* HfSnSe4 [Pmc21]: HSE calculated Eg^dir 0.92 eV
* CaAlBO₄ [P2₁, #4]: r²SCAN self-trapping energy EST of a hole 0.96 eV, hole polaron level above the VBM 2.52 eV, depth of the self-trapped hole level on O 2.52 eV
* Na₂Ca(CO₃)₂ [P-4, #81], (0 0 1) facet: r²SCAN surface energy per unit area 0.44 J/m^2
* BiZn₂Sb₃O₁₂ [Cmm2, #35]: HSE calculated Eg 1.99 eV
* Fe2Pt [P2/m]: r²SCAN net magnetic moment μ 2.17 μ_B/atom
* Ni₅CdB₄ [C2/m, #12]: r²SCAN bulk modulus K 201 GPa
* NaBiS2 [C2/c], neutral Bi vacancy, Bi-rich: r²SCAN energy of formation 3.26 eV
* AgMnF₉ [P-3, #147]: r2SCAN+rVV10 enthalpy of formation -1.59 eV/atom
* K₂CeO₃ [C2/m, #12], (1 3 1) facet: r²SCAN surface energy per unit area 0.46 J/m^2
* AgAu₆Sc₇O₁₄ [P6₃/m, #176]: r²SCAN density ρ 7.86 g/cm^3, decomposition energy ΔEd (compound minus competing phases) 10 meV atom⁻¹, cohesive energy of the solid 5.69 eV/atom
* Ta₂Re [I4/mmm, #139], (1 1 2) facet: r²SCAN surface energy per unit area 3.41 J/m^2
* Ba₄Ti₆HO₁₃ [I4/mmm, #139]: r²SCAN net magnetic moment μ 0.00 μ_B/atom
* Ac₂O₂S [P-3m1, #164]: HSE calculated Eg^dir 4.29 eV, calculated band gap including spin-orbit coupling 4.05 eV
* Ni₇Pt₄Te [P4/mmm, #123]: r²SCAN bulk modulus K 197 GPa
* LiZn₄AuSi₄F₃₀ [P-1, #2]: r²SCAN clamped-ion permittivity ε∞ computed with the r2SCAN functional 2.54
* Ni₂Ge₂P [P2₁/m, #11], (1 0 0) facet, slab: large: RPBE C adsorption energy (RPBE) 3.16 eV, DFT-RPBE CH₃ adsorption energy 0.70 eV, E_ads(C) − E_ads(CH₃) (RPBE) 2.46 eV
* ordered In₀.₂₅Al₀.₇₅P [Pmn2₁, #31]: evGW0 from r2SCAN lowest direct quasiparticle bandgap at the evGW₀ level 2.98 eV
* K2Hf6N3S6 [P-31m]: r²SCAN net magnetic moment μ 0.00 μ_B/atom
* PbGaSbO₄ [P4₂/m, #84]: r²SCAN density ρ 7.21 g/cm^3, decomposition energy ΔEd (compound minus competing phases) -5 meV atom⁻¹, cohesive energy of the solid 4.42 eV/atom
* NbPt₇B [P4/mcc, #124]: DFT-LDA enthalpy of formation -0.24 eV/atom
* PbThO₄ [P2₁/c, #14]: r2SCAN+rVV10 bulk modulus K 151 GPa
* Mn₇Si₁₂ [I4₁22, #98]: r²SCAN density ρ 5.36 g/cm^3, decomposition energy ΔEd (compound minus competing phases) 32 meV atom⁻¹, cohesive energy of the solid 4.37 eV/atom
* Ag2HgSiS4 [I-4]: r2SCAN+rVV10 density ρ 5.38 g/cm^3, decomposition energy ΔEd (compound minus competing phases) -2 meV atom⁻¹, cohesive energy of the solid 3.42 eV/atom
* La3CSb [P63/mmc]: r²SCAN net magnetic moment μ 0.21 μ_B/atom